Q: What does DFT-r2SCAN give for TiSi2 (titanium disilicide) (space group Fddd, orthorhombic) (C54 structure, axes b < a < c, in compression along [100], other stresses relaxed) (remark: past the first instability in r2SCAN)?
A: The distance between the Si-Si neighbours that the load stretches most (at 12% compressive strain) is 2.530 Å, the distance between the Si-Si neighbours that the load stretches most (at 14% compressive strain) is 2.540 Å, the distance between the Si-Si neighbours that the load stretches most (at 14.8% compressive strain) is 2.552 Å and the distance between the Si-Si neighbours that the load stretches most (at 15% compressive strain) is 2.559 Å.